Calculated properties

DFT-HSE06 run on FeTiF6 (P-1), on the lattice of MnTiF6 finished: largest spin moment on one atom = 3.618 μB
CAM-B3LYP run on BaSbAsBi (Cm) finished: computed band gap = 2.85 eV
DFT (LDA) run on L21 GaFe2Ti finished: density of states within about 0.4 eV of the Fermi level = 0.996 states/eV per atom, spin polarisation near the Fermi level = -41.04 %, largest spin moment on one atom = 0.507 μB
DFT-PBEsol run on ZrS2 (zirconium(IV) sulfide) (Fd-3m) finished: computed smallest direct gap = 0.281 eV
DFT-HSE06 run on Zn3CdCsAs3 (Pmm2) finished: computed band gap = 0.71 eV
PET-OMat-S (machine-learned potential) run on CoV2Si2 (Immm) finished: formation energy = -0.50 eV/atom
HSE12 run on AuNi2 (I4/mmm) (remark: doubtful: it relaxed to a cell whose proportions differ from the given one's by over 8%) finished: computed band gap = 0.00 eV
TASK run on Al2TeSe4 (I4/m) finished: hole mass (harmonic mean over directions) = 1.100 m_e
DFT-HSE06 run on Cd3Mg2S4Te (R3m) finished: electron effective mass = 0.20 m_e
DFT-PBEsol run on SnRu2Ba (R-3m) finished: longitudinal speed of sound in a polycrystal = 3.980 km/s, transverse speed of sound in a polycrystal = 1.921 km/s, elastic Debye temperature = 217.6 K
DFT-r2SCAN run on InNa3P2O8 (C2/m) finished: lattice constant a = 8.636 Å, lattice constant b = 5.465 Å, lattice constant c = 7.023 Å, density = 3.745 g/cm³, mean distance to the nearest neighbour = 1.736 Å, β of the conventional cell = 90.14 °
DFT-r2SCAN run on HgCd3Te4 (P3m1) finished: computed smallest direct gap = 0.570 eV [experimental value: Cd0.75Hg0.25Te (alloy, F-43m): optical gap 1.03 eV (film, electrodeposited, annealed at 300 C, optical absorption)]
DFT-r2SCAN run on HfHgN2 (R-3m) finished: computed band gap = 0.99 eV
RPA@r²SCAN run on NbRhNi (I4mm) finished: formation energy = -0.34 eV/atom
DFT-r2SCAN run on GaAlAs2 (C2/m) finished: mean distance from the As site to its 4 nearest neighbours = 2.469 Å
DFT (LDA) run on Ga2Ni2NbTa (P-4m2) finished: energy of mixing from TaNiGa and NbNiGa in the F-43m structure = -0.313 meV/atom
HSE03 run on Sn2CuIn (P4/mmm) finished: volume = 23.2 Å³/atom
PET-OMAD-S+D3(BJ) (machine-learned potential) run on ScLuTe2BrCl (Pmm2), +3% biaxial strain in the (001) plane, other dimensions held finished: lowest optical phonon at the zone centre (negative if imaginary) = 33.25 cm⁻¹
RS-DDH run on InLiNa2Br2Cl4 (P1) finished: computed band gap = 6.22 eV
r²SCAN+rVV10 run on Nb2Co (I4/mcm), +1.5% biaxial strain in the (110) plane finished: density of states within about 0.2 eV of the Fermi level = 0.853 states/eV per atom, energy relative to the unstrained cell = 4.827 meV/atom, mean in-plane stress, positive in tension = 3.212 GPa
DFT-HSE06 run on La2Rh2Ag (P2/m), -1.2% biaxial strain in the (001) plane finished: density of states within about 0.2 eV of the Fermi level = 0.448 states/eV per atom
DFT-r2SCAN run on Cu2Ru3AlCo2 (I4mm) finished: magnetic moment = 0.54 μB/atom
DFT-PBEsol run on NbScSrBaO6 (Cm), +1% biaxial strain in the (001) plane finished: lowest optical phonon at the zone centre (negative if imaginary) = -29.67 cm⁻¹, mean electronic relative permittivity = 5.114, long-wavelength refractive index (mean over directions) = 2.261
DFT-PBEsol run on Bi3GaHf2 (P-4m2) finished: volume = 23.5 Å³/atom